{"compound": "gaseous Ti(OMe)4(SMe2)⁺", "system": "doublet, cation of: (dimethyl sulfide)tetramethoxotitanium", "method": "ωB97X-D3(BJ)", "Hirshfeld atomic charge of Ti [e]": 0.66, "lowest Hirshfeld group charge among the methoxy ligands [e]": -0.11, "max q_Hirshfeld(OMe ligand) [e]": -0.07, "summed Hirshfeld atomic charges of the dimethyl sulfide ligand [e]": 0.68, "Hirshfeld spin population on the Ti atom": 0.01, "minimum Hirshfeld spin population on a single methoxide ligand": 0.00}